Computed values

ScBiSb2Te6, two-dimensional (2D) nanosheet, in-plane εxx = εyy = +1.5% by hybrid DFT (HSE06) (remark: doubtful) => electron affinity (EA) 4.02 eV
MoSeTe, two-dimensional (2D) nanosheet by DFT-PBEsol (remark: doubtful) => electron affinity (EA) 4.19 eV
NiV2O6, two-dimensional (2D) nanosheet by PBEsol+U => electron affinity (EA) 4.49 eV
Al3Se2S, two-dimensional (2D) nanosheet by DFT-PBEsol (remark: doubtful) => electron affinity (EA) 3.77 eV
HfZrO3Te, sheet, +2% uniaxial strain along a shortest lattice vector, other dimensions held by MS2 => electron affinity (EA) 4.22 eV
MoS2, sheet, on the lattice of MoSe2 by hybrid DFT (HSE06) => electron affinity (EA) 4.82 eV
InSe, two-dimensional (2D) nanosheet by DFT (r2SCAN) => electron affinity (EA) 3.62 eV
WMoTe4, two-dimensional (2D) nanosheet by DFT-PBEsol => electron affinity (EA) 3.67 eV